DFT results

V4Ta [R-3m] by HSE => theoretical VBM–CBM gap 0.00 eV